Calculations on Sr2CaLaO4 [P2/m] with r²SCAN yield an atomic volume of 16 Å3/atom.

With r²SCAN, we obtain for Ba2Pd2Al [Fdd2] an unscreened plasma frequency of 2.26 eV, a √⟨v_F²⟩ of 2.96 ×10⁵ m/s, a ρλ of 30.7 ×10⁻¹⁶ Ω m², a lowest plasma frequency ωp of 1.85 eV, a Drude plasma energy (maximum over directions) of 2.54 eV and a ρλ along the most favorable axis of 26.8 ×10⁻¹⁶ Ω m².

With r²SCAN, we obtain for CaPt(PO4)2 [P-3] a dNN(P–O) of 1.51 Å, a dNN(Pt–O) of 1.99 Å and a dNN(Ca–O) of 2.74 Å.

With HSE06, we obtain for Ca2CrVO6 [P2_1/c] a theoretical minimum direct band gap of 2.22 eV.